Calculated properties

| compound | space group | theory | result |
|---|---|---|---|
| orthorhombic Ag2 In5 Sr1 | No. 71 | r²SCAN | average partial charge on strontium by Bader partitioning 1.42 e; average partial charge on silver by Bader partitioning -0.65 e; average partial charge on indium by Bader partitioning -0.02 e |
| TlZnSbSe3 | P21/m | r2SCAN+rVV10 | average partial charge on thallium by Bader partitioning 0.59 e; average partial charge on zinc by Bader partitioning 0.77 e; average partial charge on antimony by Bader partitioning 1.04 e; average partial charge on selenium by Bader partitioning -0.80 e |